bare TiN(100), Cl atom (bonded to Ti of the surface) of the adsorbed product of the step TaCl5 → TaCl4* + Cl*, coverage 0.86 per nm² by r2SCAN ΔSCF on r2SCAN+rVV10 geometries (remark: not checked against measurements; the product may have lower forms) → core-level Cl 2p3/2 binding-energy shift (relative to Cl bonded to Ta in gaseous TaCl5, a mean over 5 such atoms, after adding the adsorbate-free surface's work function) -5.34 eV, initial-state part of the Cl 2p3/2 shift (relative to Cl bonded to Ta in gaseous TaCl5, a mean over 5 such atoms, after adding the adsorbate-free surface's work function) -3.40 eV, final-state (screening) part of the Cl 2p3/2 shift (relative to Cl bonded to Ta in gaseous TaCl5, a mean over 5 such atoms, after adding the adsorbate-free surface's work function) -1.94 eV
oxidation of the In–P bond in the InP cluster model In(OH)₂(H₂O)-PH₂ by H₂O₂ in aqueous solution, alternative path (not the lowest found) via multi-step oxidation, 2 extra explicit waters, 1 M etchant by r2SCAN-D4/SMD//B3LYP-D4 (remark: this method missed its lab check; the metal has fewer neighbors than in many solids, so may react far more easily than its film; the metal may hold too few waters; ωB97M-V's barriers on metals are below measured ones) → Gibbs energy barrier at 25 °C (largest rise from the reactants or any minimum reached first) 80.5 kJ/mol
aqueous conversion of [ScCl(H2O)5]²⁺ (octahedral, singlet) to [ScCl(H2O)7]²⁺ (square antiprismatic, singlet), equation balanced using liquid H2O by ωB97M-V/SMD//B3LYP-D4 with 12 explicit outer waters and a learned potential's vibrations (remark: not checked against measurements; unsure by about 10 kJ/mol) → standard Gibbs energy change at 25 °C 8.0 kJ/mol
the gas-phase insertion TaH3Cp2 + GeH2 → TaH2(GeH3)Cp2 by transition-state theory with Eckart tunneling on ωB97M-V//ωB97X-D3(BJ) (remark: this method missed its lab check on rates; in ωB97M-V at 300 °C it's limited by collisions, so only an upper bound; overstated, as the saddle lies below the reactants; may be far slower at low pressure) → log10 of the reaction probability per collision (100 °C, high-pressure limit) 0.0, log10 of the reaction probability per collision (200 °C, high-pressure limit) 0.0, log10 of the reaction probability per collision (300 °C, high-pressure limit) 0.0, log10 of the reaction probability per collision (400 °C, high-pressure limit) 0.0
clean Co(0001), ordered monolayer of the thiol C12H26S (R-SH → RS* + ½ H2, R = dodecyl), grafting density 3.81 molecules/nm², 1 per simulation cell by optB88-vdW on rev-vdW-DF2 geometries (remark: not checked against measurements; uncertain by about 0.2 μB) → change in the ferromagnetic slab's spin moment on coating -0.5 μB per molecule
gaseous Hf(NiPr2)(OMe)3, name: (diisopropylamido)trimethoxohafnium by G0W0@ωB97X-D3(BJ)//ωB97X-D3(BJ) (remark: not checked against measurements) → binding energy of occupied level 19 (counted from the highest, with levels of like energy grouped) 16.1 eV, binding energy of occupied level 20 (counted from the highest, with levels of like energy grouped) 18.2 eV, binding energy of occupied level 21 (counted from the highest, with levels of like energy grouped) 19.1 eV, binding energy of occupied level 22 (counted from the highest, with levels of like energy grouped) 21.7 eV, binding energy of occupied level 23 (counted from the highest, with levels of like energy grouped) 22.1 eV, binding energy of occupied level 24 (counted from the highest, with levels of like energy grouped) 22.7 eV
amorphous gallium zinc oxide with an atomic Ga:Zn ratio of 1:2, Ga atom (bonded to 5 O; 2.94 Å from the defect) at interstitial H (charge -1; as a hydroxyl; nearest metals Zn at 2.4 Å, Zn at 2.4 Å, Zn at 2.4 Å, Zn at 2.7 Å and Ga at 2.9 Å) by LAK on r2SCAN geometries (remark: such values missed their lab check; a learned potential made the glass; it may ionize in a larger cell; metals trap two of the electrons, and in HSE06 such forms are almost never as stable as charge +1; includes a lasting rearrangement of the glass) → quadrupole coupling C_Q of ⁷¹Ga -19.5 MHz
dissociation of SiI₃N(C(CH₃)(NCH₃))(CH₃)* into Me-amd* and SiI₃* on Co/Si-terminated CoSi₂(110), Me-amd: N,N'-dimethylacetamidinate by optB88-vdW//rev-vdW-DF2 (remark: not checked against measurements; a lower, chelated state may have been missed) → reaction energy (each species adsorbed separately) -2.01 eV